Crystal; Space group; Case; Functional; Remark; Result
Al2RhRu2Nb; P2/m; -; MS-PBEl; -; near-Fermi-level density of states (DOS, window half-width ≈ 0.4 eV) 0.209 states/eV per atom
Ga3Al3Ni2Ru4; I4/mmm; -; DFT-r2SCAN; -; "near-Fermi-level density of states (DOS, window half-width ≈ 0.4 eV) 0.547 states/eV per atom; Voigt–Reuss–Hill shear modulus 103.6 GPa; VRH-averaged elastic modulus E 265.6 GPa; highest Γ-point phonon frequency of the simulation cell 328.7 cm⁻¹; E_mix (ref. Ru2NiAl3 and Ru2NiGa3, both P4/mmm) 0.147 meV atom⁻¹; ν (Hill average) 0.282"
TiNbVBi; I4/mmm; -; DFT-PBEsol; -; "near-Fermi-level density of states (DOS, window half-width ≈ 0.4 eV) 0.838 states/eV per atom; Voigt–Reuss–Hill shear modulus 43.68 GPa; VRH-averaged elastic modulus E 118.6 GPa; highest Γ-point phonon frequency of the simulation cell 252.1 cm⁻¹; E_mix (ref. Ti2VBi and Nb2VBi, both P4/mmm) -3.309 meV atom⁻¹; ν (Hill average) 0.358"
Ru3RhAu4; C222; -; DFT-r2SCAN; -; "near-Fermi-level density of states (DOS, window half-width ≈ 0.4 eV) 1.134 states/eV per atom; Voigt–Reuss–Hill shear modulus 71.50 GPa; VRH-averaged elastic modulus E 194.4 GPa; highest Γ-point phonon frequency of the simulation cell 206.9 cm⁻¹; E_mix (ref. RhAu and RuAu, both I41/amd) 16.67 meV atom⁻¹; ν (Hill average) 0.359"
Pt6CoFe2Hf3; C2/m; -; HISS; -; "near-Fermi-level density of states (DOS, window half-width ≈ 0.4 eV) 0.300 states/eV per atom; spin polarization near the Fermi level 14.67 %; maximum local spin moment 3.283 Bohr magnetons"
Th4SiGe3Se4; C2/m; -; DFT-r2SCAN; -; "near-Fermi-level density of states (DOS, window half-width ≈ 0.4 eV) 0.190 states/eV per atom; highest Γ-point phonon frequency of the simulation cell 291.7 cm⁻¹"
Mo3TiS5Se3; P3m1; cell parameters taken from TiSn3S5Se3; DFT-HSE06; -; "near-Fermi-level density of states (DOS, window half-width ≈ 0.4 eV) 0.376 states/eV per atom; spin polarization near the Fermi level 43.26 %; maximum local spin moment 1.935 Bohr magnetons"
ZrTiZnN; P2/m; -; r2SCAN+rVV10; -; "near-Fermi-level density of states (DOS, window half-width ≈ 0.4 eV) 0.502 states/eV per atom; E_mix (ref. Ti2ZnN and Zr2ZnN, both R-3m) 62.62 meV atom⁻¹"
Ru2CuPtO8; Immm; -; r2SCAN+SOC; -; near-Fermi-level density of states (DOS, window half-width ≈ 0.4 eV) 0.594 states/eV per atom
NiAl2; Fm-3m; -; HISS; -; "near-Fermi-level density of states (DOS, window half-width ≈ 0.4 eV) 0.355 states/eV per atom; highest Γ-point phonon frequency of the simulation cell 332.8 cm⁻¹"
Al6Pt4RhRu; I4/mmm; -; revTPSS; -; near-Fermi-level density of states (DOS, window half-width ≈ 0.4 eV) 0.278 states/eV per atom
Ni2PtCoN; P4/mmm; -; rev-vdW-DF2+SOC; not the ground state; "near-Fermi-level density of states (DOS, window half-width ≈ 0.4 eV) 1.389 states/eV per atom; maximum local spin moment 1.127 Bohr magnetons; largest orbital moment magnitude on any atom 0.050 Bohr magnetons"
Ta6CN5; Amm2; -; DFT-PBEsol; -; "near-Fermi-level density of states (DOS, window half-width ≈ 0.4 eV) 0.126 states/eV per atom; Voigt–Reuss–Hill shear modulus 191.7 GPa; VRH-averaged elastic modulus E 479.9 GPa; ν (Hill average) 0.252; polycrystalline longitudinal elastic wave velocity v_l 6.362 km/s; shear sound speed (polycrystalline) 3.665 km/s"
Cd2MgGe3As6; C2; -; MS1; -; near-Fermi-level density of states (DOS, window half-width ≈ 0.4 eV) 0.164 states/eV per atom
ZrNb4VN6; R3; -; DFT-HSE06; -; near-Fermi-level density of states (DOS, window half-width ≈ 0.4 eV) 0.239 states/eV per atom
Al2AgCo2; Cm; -; PBEsol+SOC; -; "near-Fermi-level density of states (DOS, window half-width ≈ 0.4 eV) 0.853 states/eV per atom; maximum local spin moment 1.100 Bohr magnetons; largest orbital moment magnitude on any atom 0.091 Bohr magnetons"
RuMnLaP2; I-4m2; -; MS0; -; near-Fermi-level density of states (DOS, window half-width ≈ 0.4 eV) 0.545 states/eV per atom
MnNi2CuN; P4/mmm; -; DFT-r2SCAN; not the ground state; "near-Fermi-level density of states (DOS, window half-width ≈ 0.4 eV) 0.552 states/eV per atom; spin polarization near the Fermi level -23.75 %; maximum local spin moment 3.339 Bohr magnetons"
alpha-zirconium; -; -; DFT-r2SCAN; -; "near-Fermi-level density of states (DOS, window half-width ≈ 0.4 eV) 1.024 states/eV per atom; polarization-averaged intraband plasma energy 4.058 eV; intraband plasma energy for polarisation parallel to the basal plane 3.939 eV; ω_p ∥ c 4.285 eV; orientationally averaged ρλ figure of merit 14.60 10⁻¹⁶ Ω m²; resistivity–mean free path product in the basal plane 16.56 10⁻¹⁶ Ω m²"
Cu10NiCo; C2/m; -; DFT-HSE06; -; "near-Fermi-level density of states (DOS, window half-width ≈ 0.4 eV) 0.272 states/eV per atom; spin polarization near the Fermi level -3.52 %; maximum local spin moment 2.018 Bohr magnetons"
hcp Sc; P63/mmc; -; DFT-HSE06; -; near-Fermi-level density of states (DOS, window half-width ≈ 0.4 eV) 1.403 states/eV per atom
WCr3Sb8; P422; (110) in-plane biaxial strain of -1.2%; r2SCAN+rVV10; -; "near-Fermi-level density of states (DOS, window half-width ≈ 0.4 eV) 0.502 states/eV per atom; spin polarization near the Fermi level 23.74 %; maximum local spin moment 3.740 Bohr magnetons; strain energy 3.034 meV atom⁻¹; average in-plane normal stress (+ tensile, − compressive) -1.938 GPa"
ZrTe2S; P21/m; -; DFT (LDA); -; near-Fermi-level density of states (DOS, window half-width ≈ 0.4 eV) 0.214 states/eV per atom
La3AsPSe; C2/c; -; DFT-HSE06; -; "near-Fermi-level density of states (DOS, window half-width ≈ 0.4 eV) 0.276 states/eV per atom; Voigt–Reuss–Hill shear modulus 45.98 GPa; VRH-averaged elastic modulus E 114.3 GPa; highest Γ-point phonon frequency of the simulation cell 247.6 cm⁻¹; E_mix (ref. La3As2Se and La3P2Se, both Immm) 1.857 meV atom⁻¹; ν (Hill average) 0.244"
NbZr3Hf2N6; P-6m2; -; DFT (LDA); -; near-Fermi-level density of states (DOS, window half-width ≈ 0.4 eV) 0.300 states/eV per atom
Al4Pd3Ru; Im-3m; -; DFT-r2SCAN; -; "near-Fermi-level density of states (DOS, window half-width ≈ 0.4 eV) 0.403 states/eV per atom; Voigt–Reuss–Hill shear modulus 60.42 GPa; VRH-averaged elastic modulus E 163.6 GPa; highest Γ-point phonon frequency of the simulation cell 312.9 cm⁻¹; E_mix (ref. PdAl and RuAl, both Pm-3m) -28.13 meV atom⁻¹; ν (Hill average) 0.354"
Co2VSi3; P-4m2; -; DFT-r2SCAN; -; near-Fermi-level density of states (DOS, window half-width ≈ 0.4 eV) 0.431 states/eV per atom
ScNiAl2; P4/mmm; -; DFT-PBEsol; -; "near-Fermi-level density of states (DOS, window half-width ≈ 0.4 eV) 0.680 states/eV per atom; highest Γ-point phonon frequency of the simulation cell 415.9 cm⁻¹"
HfYB4; P6/mmm; 1/1 superlattice; WC; -; near-Fermi-level density of states (DOS, window half-width ≈ 0.4 eV) 0.226 states/eV per atom
RhIr; R-3m; -; optB88-vdW; -; near-Fermi-level density of states (DOS, window half-width ≈ 0.4 eV) 1.252 states/eV per atom
V4Ta2ZrHfGe4; I4mm; -; DFT-r2SCAN; -; near-Fermi-level density of states (DOS, window half-width ≈ 0.4 eV) 0.445 states/eV per atom
Ga2InRuMg2; C2/m; -; DFT-PBEsol; -; "near-Fermi-level density of states (DOS, window half-width ≈ 0.4 eV) 0.418 states/eV per atom; Voigt–Reuss–Hill shear modulus 49.26 GPa; VRH-averaged elastic modulus E 125.3 GPa; highest Γ-point phonon frequency of the simulation cell 295.6 cm⁻¹; ν (Hill average) 0.272; polycrystalline longitudinal elastic wave velocity v_l 5.000 km/s"